Computed values

reaction Al(N(CH3)2)3* → Al(N(CH3)2)2* + N(CH3)2* on Al-terminated RuAl(100) precovered with 1.9 chd per nm², 1.61 nm² cell, chd: 1,3-cyclohexadiene by harmonic transition-state theory on RPBE//rev-vdW-DF2 (remark: the layer rearranges into a higher form than its reference, and a lower one may exist; may be too fast, as any rise to the separated fragments isn't counted; the reactant is unbound in this method, so this means little) => log10 of the forward rate constant in s⁻¹ at 200 °C 6.1, log10 of the forward rate constant in s⁻¹ at 300 °C 7.3, log10 of the forward rate constant in s⁻¹ at 400 °C 8.1
reaction Ru(PhEt)(chd)* → Ru(cyclo[C(CH2CH2)CHCHCHCHCH])(chd)* + H* on Ru(10-15) precovered with 11.8 H per nm², 1.69 nm² cell, PhEt: ethylbenzene, chd: 1,3-cyclohexadiene by harmonic transition-state theory on RPBE//rev-vdW-DF2 (remark: an adsorbate's ring lies on the surface, and has nearly left its metal; may be too fast, as any rise to the separated fragments isn't counted) => log10 of the forward rate constant in s⁻¹ at 200 °C 1.9, log10 of the forward rate constant in s⁻¹ at 300 °C 3.7, log10 of the forward rate constant in s⁻¹ at 400 °C 5.0
reaction Rh(MeCp)(chd)* + O* → Rh(chd)* + cyclo[C(CH3)(O)CHCHCHCH]* on Rh(211) precovered with 7.9 O per nm², 1.78 nm² cell, chd: 1,3-cyclohexadiene by harmonic transition-state theory on rev-vdW-DF2 (remark: this method missed its lab check on clean surfaces' barriers; the layer rearranges into a higher form than its reference, and a lower one may exist; an adsorbate's ring lies on the surface, and has nearly left its metal; the barrier may be too high, as the path starts above the reactants' lowest state; the barrier may be too low, as DFT didn't follow the whole path; DFT didn't follow the whole path; may be too fast, as any rise to the separated fragments isn't counted) => log10 of the site-normalized forward rate constant in s⁻¹ at unit coverages, 200 °C -11.5, log10 of the site-normalized forward rate constant in s⁻¹ at unit coverages, 300 °C -7.3, log10 of the site-normalized forward rate constant in s⁻¹ at unit coverages, 400 °C -4.4
IrF6* + B* → IrF5* + BF* over Ir(211) at an B precoverage of 3.7 per nm², 1.09 nm² cell by harmonic transition-state theory on rev-vdW-DF2 (remark: this method missed its lab check on clean surfaces' barriers; the barrier may be too high, as the path starts above the reactants' lowest state; may be too fast, as any rise to the separated fragments isn't counted) => log10 of the site-normalized forward rate constant in s⁻¹ at unit coverages, 200 °C 5.7, log10 of the site-normalized forward rate constant in s⁻¹ at unit coverages, 300 °C 6.9, log10 of the site-normalized forward rate constant in s⁻¹ at unit coverages, 400 °C 7.8
dissociation step *SiH3SiHSiH2 → *SiH2SiH + *SiH3 on the (110) facet of CoSi2 terminated by both Co and Si by harmonic transition-state theory on optB88-vdW//rev-vdW-DF2 (remark: the same calculation in rev-vdW-DF2 missed its lab check on barriers; the saddle is mainly another motion than the bond's breaking) => log10 of the forward rate constant in s⁻¹ at 200 °C 11.6, log10 of the forward rate constant in s⁻¹ at 300 °C 11.7, log10 of the forward rate constant in s⁻¹ at 400 °C 11.7, log10 k_b (s⁻¹ per site, unit coverages) at 300 °C 5.1
reaction SiBr* → Br* + Si* on Si-terminated ZrSi2(021) (axes c < a < b) by harmonic transition-state theory on rev-vdW-DF2 (remark: this method missed its lab check on barriers) => log10 of the forward rate constant in s⁻¹ at 200 °C 7.4, log10 of the forward rate constant in s⁻¹ at 300 °C 8.3, log10 of the forward rate constant in s⁻¹ at 400 °C 8.9, log10 k_b (s⁻¹ per site, unit coverages) at 300 °C 4.3
CH3CH(CH2)CH3(ads) → CH3C(CH2)CH3(ads) + H(ads) on Al/Cu-terminated η2-CuAl(001) in the b < c < a axis setting by harmonic transition-state theory on rev-vdW-DF2 (remark: this method missed its lab check on barriers; the barrier may be too low, as DFT didn't follow the whole path) => log10 of the forward rate constant in s⁻¹ at 200 °C 3.7, log10 of the forward rate constant in s⁻¹ at 300 °C 5.4, log10 of the forward rate constant in s⁻¹ at 400 °C 6.5, log10 k_b (s⁻¹ per site, unit coverages) at 300 °C 7.1
splitting of surface-bound Si2Cl6 into surface-bound SiCl2SiCl3 and one chlorine adatom on the Si termination of C54-TiSi2(111) precovered with CH3CH(CH3)O at an areal density of 3.7 nm⁻², 1.36 nm² cell by harmonic transition-state theory on rev-vdW-DF2 (remark: this method missed its lab check on clean surfaces' barriers; the surface itself rearranges; the barrier may be too low, as DFT didn't follow the whole path; may be too fast, as any rise to the separated fragments isn't counted) => log10 of the forward rate constant in s⁻¹ at 200 °C 4.8, log10 of the forward rate constant in s⁻¹ at 300 °C 6.3, log10 of the forward rate constant in s⁻¹ at 400 °C 7.3, log10 of the probability of reaction per impinging gas molecule at 300 °C, provided the layer does not block it -6.1
dissociation of adsorbed SiH2Cl2 into adsorbed SiH2Cl and adsorbed Cl on the Si-terminated (110) surface of Mo3Si precovered with 8.9 Cl per nm², 1.35 nm² cell by harmonic transition-state theory on rev-vdW-DF2 (remark: this method missed its lab check on clean surfaces' barriers; it may split as it lands; the layer rearranges into a higher form than its reference, and a lower one may exist; DFT didn't follow the whole path) => log10 of the forward rate constant in s⁻¹ at 200 °C -20.3, log10 of the forward rate constant in s⁻¹ at 300 °C -14.8, log10 of the forward rate constant in s⁻¹ at 400 °C -11.0
reaction AlH2(Me-amd)* → AlH2* + Me-amd* on Al-terminated Ni2Al3(10-11), Me-amd: N,N'-dimethylacetamidinate by harmonic transition-state theory on optB88-vdW//rev-vdW-DF2 (remark: the same calculation in rev-vdW-DF2 missed its lab check on barriers; the barrier may be far too high, as the path may not begin at the reactant's lowest pose; no saddle, as the path falls straight to the products) => log10 of the forward rate constant in s⁻¹ at 200 °C 6.8, log10 of the forward rate constant in s⁻¹ at 300 °C 8.1, log10 of the forward rate constant in s⁻¹ at 400 °C 9.0, log10 k_b (s⁻¹ per site, unit coverages) at 300 °C 8.1, common logarithm of the reaction probability per molecule striking the surface from the gas at 300 °C 0.0
CH3C(CH2)N(ads) → CH2C(CH2)N(ads) + H(ads) on NiSi(010) (Ni/Si termination, b < a < c) by harmonic transition-state theory on rev-vdW-DF2 (remark: this method missed its lab check on barriers) => log10 of the forward rate constant in s⁻¹ at 200 °C 6.5, log10 of the forward rate constant in s⁻¹ at 300 °C 7.5, log10 of the forward rate constant in s⁻¹ at 400 °C 8.2, log10 k_b (s⁻¹ per site, unit coverages) at 300 °C 6.2
the reaction SiH3N(CH3)2* → N(CH3)2* + SiH3* on Si-terminated PtSi(011) (axes b < a < c) precovered with 5.1 F per nm², 1.58 nm² cell by harmonic transition-state theory on rev-vdW-DF2 (remark: this method missed its lab check on clean surfaces' barriers; the surface itself rearranges; the layer rearranges into a higher form than its reference, and a lower one may exist; may be too fast, as any rise to the separated fragments isn't counted) => log10 of the forward rate constant in s⁻¹ at 200 °C 1.7, log10 of the forward rate constant in s⁻¹ at 300 °C 3.4, log10 of the forward rate constant in s⁻¹ at 400 °C 4.6
dissociation step *SiH3N(CH3)2 → *N(CH3)2 + *SiH3 on the (0001) facet of Ti5Si3 terminated by both Si and Ti by harmonic transition-state theory on r2SCAN+rVV10//rev-vdW-DF2 (remark: the same calculation in rev-vdW-DF2 missed its lab check on barriers; run without spin, with rev-vdW-DF2's change with spin added; the program warned about an electronic state; it probably has a faster way to split) => log10 of the forward rate constant in s⁻¹ at 200 °C 5.7, log10 of the forward rate constant in s⁻¹ at 300 °C 7.0, log10 of the forward rate constant in s⁻¹ at 400 °C 8.0, log10 k_b (s⁻¹ per site, unit coverages) at 300 °C 2.1, common logarithm of the reaction probability per molecule striking the surface from the gas at 300 °C 0.0
elementary step cyclo[C(CH3)CH2CH2CH2CH2]* → cyclo[C(CH3)CH2CH2CH2CH]* + H* on D0₂₃-type ZrAl3(110) with Al termination by harmonic transition-state theory on optB88-vdW//rev-vdW-DF2 (remark: the same calculation in rev-vdW-DF2 missed its lab check on barriers) => log10 of the forward rate constant in s⁻¹ at 200 °C 2.4, log10 of the forward rate constant in s⁻¹ at 300 °C 4.3, log10 of the forward rate constant in s⁻¹ at 400 °C 5.6, log10 k_b (s⁻¹ per site, unit coverages) at 300 °C 3.9
dissociation step *Hf(NH2)F3 → *HfF3 + *NH2 on the (100) facet of HfN terminated by both Hf and N by harmonic transition-state theory on optB88-vdW//rev-vdW-DF2 (remark: the same calculation in rev-vdW-DF2 missed its lab check on barriers) => log10 of the forward rate constant in s⁻¹ at 200 °C 1.4, log10 of the forward rate constant in s⁻¹ at 300 °C 3.5, log10 of the forward rate constant in s⁻¹ at 400 °C 5.0, log10 k_b (s⁻¹ per site, unit coverages) at 300 °C 10.6
loss of one O atom from adsorbed CCHCHCHO to the Pt(111) surface, leaving CHCHCHC* and O* by harmonic transition-state theory on r2SCAN+rVV10//rev-vdW-DF2 (remark: the same calculation in rev-vdW-DF2 missed its lab check on barriers) => log10 of the forward rate constant in s⁻¹ at 200 °C -4.5, log10 of the forward rate constant in s⁻¹ at 300 °C -1.4, log10 of the forward rate constant in s⁻¹ at 400 °C 0.7, log10 k_b (s⁻¹ per site, unit coverages) at 300 °C 2.1
reaction H2* + I* → HI* + H* on Mo/Si-terminated tetragonal MoSi2(110) by harmonic transition-state theory on RPBE//rev-vdW-DF2 => log10 of the site-normalized forward rate constant in s⁻¹ at unit coverages, 200 °C -1.4, log10 of the site-normalized forward rate constant in s⁻¹ at unit coverages, 300 °C 1.0, log10 of the site-normalized forward rate constant in s⁻¹ at unit coverages, 400 °C 2.7, log10 k_b (s⁻¹ per site, unit coverages) at 300 °C 11.8
MoCl4* dissociation to MoCl3* + Cl* on Cl/Mo(321) with an initial coverage of 7.2 Cl atoms/nm², 1.11 nm² cell by harmonic transition-state theory on RPBE//rev-vdW-DF2 (remark: the layer rearranges into a higher form than its reference, and a lower one may exist; an adsorbed state may be short-lived; it may split as it lands; the saddle has no imaginary mode on a rigid slab; the saddle is mainly another motion than the bond's breaking; may be too fast, as any rise to the separated fragments isn't counted; the reactant is unbound in this method, so this means little) => log10 of the forward rate constant in s⁻¹ at 200 °C 12.4, log10 of the forward rate constant in s⁻¹ at 300 °C 12.4, log10 of the forward rate constant in s⁻¹ at 400 °C 12.4
reaction AlH(CH3)2* → AlH(CH3)* + CH3* on Al/Ni-terminated NiAl(110) precovered with 3.0 (EtCp) per nm², 1.64 nm² cell by harmonic transition-state theory on rev-vdW-DF2 (remark: this method missed its lab check on clean surfaces' barriers; the saddle has no imaginary mode on a rigid slab) => log10 of the forward rate constant in s⁻¹ at 200 °C 7.3, log10 of the forward rate constant in s⁻¹ at 300 °C 8.2, log10 of the forward rate constant in s⁻¹ at 400 °C 8.9